DFT results

Within r²SCAN, Ir4ZnB3 (No. 47) is found to have a Fermi-level density of states of 0.27 per eV per atom.
Within r²SCAN, TiPdAgIn (F-43m) is found to have a Fermi-level density of states of 0.51 per eV per atom.
Within r²SCAN, Y3FeCo6Ni2 (No. 166) is found to have a Fermi-level density of states of 0.79 per eV per atom.
Within r²SCAN, Pt6GaSi (I-42m) is found to have a Fermi-level density of states of 0.54 per eV per atom.
Within r²SCAN, AuHfN (Pmmn) is found to have a Fermi-level density of states of 0.15 per eV per atom.
Within r²SCAN, ScMg2Au (Cmcm) is found to have a Fermi-level density of states of 0.63 per eV per atom.
Within r²SCAN, Sc4Mg5Zr4 (I4/m) is found to have a Fermi-level density of states of 0.86 per eV per atom.
Within r²SCAN, V6AlP (No. 200) is found to have a Fermi-level density of states of 1.11 per eV per atom.
Sr3Co2Ge7 (Cmmm) was studied in r²SCAN, where its Fermi-level density of states equals 0.53 per eV per atom.
Within r²SCAN, Ta5Ru6Al (Immm) is found to have a Fermi-level density of states of 0.64 per eV per atom.
Within r²SCAN, Mn3Co2RuAs3 (Amm2) is found to have a Fermi-level density of states of 0.48 per eV per atom.
Within r²SCAN, Y2Ag2Zn3 (C2/m) is found to have a Fermi-level density of states of 0.49 per eV per atom.
Ti3Cr2Ga6 (No. 59) was studied in r²SCAN, where its Fermi-level density of states equals 0.67 per eV per atom.
Within r²SCAN, SrMg2Pd2 (No. 139) is found to have a Fermi-level density of states of 0.46 per eV per atom.
Heusler Ru2NbGa (Fm-3m) was studied in r²SCAN, where its Fermi-level density of states equals 0.043 per eV per atom.
RuRh4Pd (P4/mmm) was studied in r²SCAN, where its Fermi-level density of states equals 1.34 per eV per atom.
V6W3Mo (No. 11) was studied in r²SCAN, where its Fermi-level density of states equals 0.87 per eV per atom.
Within r²SCAN, Ti2RhPtCu2Al2 (No. 115) is found to have a Fermi-level density of states of 0.68 per eV per atom.
Within r2SCAN+rVV10, La4Bi2SbAs (P2/m) is found to have a Fermi-level density of states of 0.071 per eV per atom.
Ca2Au3Ga2 (No. 12) was studied in r²SCAN, where its Fermi-level density of states equals 0.45 per eV per atom.
Within r²SCAN, Ba3Au3Zn8 (No. 12) is found to have a Fermi-level density of states of 0.36 per eV per atom.
Within r²SCAN, Ho3FeB7 (No. 63) is found to have a Fermi-level density of states of 0.19 per eV per atom.
Zr3As (No. 86) was studied in r²SCAN, where its Fermi-level density of states equals 0.68 per eV per atom.
Within r²SCAN, Ba3ZnIn2 (No. 65) is found to have a Fermi-level density of states of 0.78 per eV per atom.